{"compound": "amorphous HfO2 with 6.7 OH per 100 Å² of surface", "system": "tetrakis(tert-butoxo)hafnium adsorbed on a full inhibitor layer of bis(dimethylamino)dimethylsilane (bound by SiMe2(NMe2)2 + H* → SiC4H12N* + C2H7N; 1.7 per nm²), supercell area of 1.19 nm²", "method": "transition-state theory on ωB97M-V//r²SCAN+rVV10", "remark": "not checked against measurements; crowded by its periodic images; one patch of a glass that a learned potential made; with estimated vibrations", "Arrhenius parameter Ea of molecular desorption at 250 °C [eV]": 1.26, "lg(k_des/s⁻¹), molecular desorption, T = 150 °C": 5.8, "lg(k_des/s⁻¹), molecular desorption, T = 250 °C": 8.7, "lg(k_des/s⁻¹), molecular desorption, T = 350 °C": 10.6}